Calculated properties

## clean Si(001) (2×1) with two atomic layers of Ge on top, neutral S atom on Si's site, 2.36 nm² cell
r2SCAN+rVV10 results
remark: this method missed its lab check; includes a rearrangement of the surface; may include the trapping of the dopant's carrier; the dopant has lost some of that site's bonds
segregation energy to the 6th atomic layer from the 9th (negative = energetically favored): -0.17 eV

## c-In<sub>2</sub>O<sub>3</sub>, Cd substitutional on In (Cd<sub>In</sub>), charge +1, spin 1, on the In site with 6 O at a mean 2.19 Å, about C2 symmetry, nucleus: In with 6 O at 2.15 to 2.27 Å, 2.27 Å from the atom with the most spin, mean of 2 alike
r2SCAN on HSE06 geometries results
remark: a lower, rearranged state exists
indium-115 quadrupole coupling constant eQV_zz/h: 153 MHz
spin density integrated over the atom's Voronoi cell: -0.005 electrons

## amorphous phase of In-Ga-Zn-O with 4:2:3 cation stoichiometry, O vacancy (charge +1; the missing O was bonded to 1 In, 1 Ga and 1 Zn; nearest metals Ga at 1.9 Å, Zn at 2.4 Å, In at 2.5 Å, Zn at 2.9 Å and In at 3.5 Å)
HSE06 results
remark: not checked against measurements; a learned potential made the glass; it may ionize in a larger cell
E(q) − [E(q+1) + E(q−1)]/2 (positive means charge state q is never stable): 0.36 eV

## reaction 2 Ru(Me-amd)2(CO)2(g) + 3 SiH3CH3(g) → Ru2Si3(s) + 4 CH3NCCH2(g) + 3/2 C2H2(g) + 4 HCN(g) + 4 CO(g) + 27/2 H2(g), Me-amd: N,N'-dimethylacetamidinate
rev-vdW-DF2 results
remark: this method missed its lab check, putting depositions too far uphill
ΔE<sub>rxn</sub> (electronic): 20.40 eV
Gibbs free energy of reaction at 200 °C and 1 bar partial pressure of each gas: 3.13 eV
Gibbs free energy of reaction at 300 °C and 1 bar partial pressure of each gas: 0.16 eV
Gibbs free energy of reaction at 400 °C and 1 bar partial pressure of each gas: -2.84 eV

## Hf<sub>0.5</sub>Zr<sub>0.5</sub>O<sub>2</sub>/SiO<sub>2</sub>/(001) Si heterostructure, interstitial H (charge +1; 1.2 Å into the amorphous SiO2 from the SiO2/Hf0.5Zr0.5O2 interface nearest the channel's lower face; nearest its centre are H at 0.0 Å, O at 1.0 Å and O at 2.1 Å) in a stack
PBEsol on HSE06 geometries results
remark: atoms' shifts narrowly missed their lab check; one small model of the interface
defect-induced initial-state O 1s core-level shift for one atom 1.0 Å from the defect center: 2.37 eV
defect-induced initial-state O 1s core-level shift for one atom 2.1 Å from the defect center: 0.58 eV
defect-induced initial-state Si 2p core-level shift for one atom 2.3 Å from the defect center: 0.91 eV
defect-induced initial-state O 1s core-level shift for one atom 2.3 Å from the defect center: 0.58 eV
defect-induced initial-state O 1s core-level shift for one atom 2.5 Å from the defect center: 0.32 eV
initial-state Si 2p BE shift due to the defect for the atom with the lower of 2 distinct values 2.5 Å from its center: 0.29 eV

## diamond cubic Si in Fd-3m, Pt on Si's site next to interstitial O, in its lowest form at each charge
r2SCAN results
min eig(P<sub>ij</sub>), elastic dipole tensor, q = -1, E<sub>F</sub> − E<sub>VBM</sub> = 0 (positive for expansion): -2.9 eV
middle eigenvalue of the elastic dipole tensor, charge state -1, E<sub>F</sub> at the valence band maximum (positive for lattice expansion): 2.0 eV
maximum principal elastic dipole, charge -1, E<sub>F</sub> − E<sub>VBM</sub> = 0 (positive for expansion): 19.3 eV

## CdSe in #186, V_Se at the I<sub>2</sub> basal-plane stacking fault on (0001), charge 0, relative to its site in the bulk
PBEsol on rescaled r2SCAN geometries (VASP) results
remark: not checked against measurements
relative defect energy ΔE at a cubic (k) site 0.4 Å from the fault mid-plane towards the anion-polar face: 0.028 eV
E<sub>seg</sub> (cubic stacking, 3.1 Å from the fault midplane toward the cation face): 0.033 eV
relative energy of the site in a hexagonally stacked layer 4.0 Å from the fault centre towards the anion-terminated face: -0.006 eV

## α-quartz GeO<sub>2</sub> in #152, oxygen divacancy (V<sub>O</sub>–V<sub>O</sub>), charge +2, atom: Ge with 4 O at 1.72 to 1.92 Å, part of the defect
r2SCAN results
remark: the vacancy's electrons may be shared out unevenly
ground-state Bader charge of Ge: 2.48 e
Ge Bader charge variation ΔQ with respect to the perfect lattice: -0.04 e

## hydroxylated m-HfO<sub>2</sub>(-111) slab, 2.3 OH nm⁻² terminal and 2.3 OH nm⁻² bridging, recoil ejection of O from the surface, kick along the outward normal to the O atom, which has 3 O-Hf bonds to the surface and lies 1.75 Å below the highest atom, 1.31 nm² cell at 0 K
r2SCAN results
mean O-Hf bond length between it and the substrate before the kick: 2.14 angstrom
Bader effective charge of the struck oxygen atom before momentum transfer: -1.31 e
average QTAIM charge of the Hf atoms directly bonded to it before the impulse: 2.62 e

## bare Rh(111) surface, ordered monolayer of the phosphonic acid C11H25O3P (R-PO(OH)2 → RPO3H* + ½ H2, R = undecyl), 4.02 molecules per nm², 1 per cell
optB88-vdW on rev-vdW-DF2 geometries results
remark: not checked against measurements; noisy by about 0.05 eV
work function of the bare surface: 5.47 eV

## gaseous IrH(CO), name: carbonylhydridoiridium
binary-encounter-Bethe (BEB) theory on G0W0 levels//ωB97X-D3(BJ) results
remark: not checked against measurements
total ionization cross section at an incident electron energy of 50 eV: 10.8 Å²
total ionization cross section at an incident electron energy of 70 eV: 11.3 Å²
total ionization cross section at an incident electron energy of 100 eV: 11.0 Å²
total ionization cross section at an incident electron energy of 200 eV: 8.85 Å²
total ionization cross section at an incident electron energy of 500 eV: 5.29 Å²
total ionization cross section at an incident electron energy of 1000 eV: 3.23 Å²

## amorphous phase of In-Ga-Zn-O with 5:1:3 cation stoichiometry, nearest metal to an H on metal at an O vacancy holding one H (charge +1)
LAK ΔSCF on r2SCAN geometries results
remark: not checked against measurements; a learned potential made the glass; some sites include a lasting rearrangement of the glass
dispersion (1 s.d.) of zinc 2p core-level shifts among the 6 such sites occupied by zinc: 0.22 eV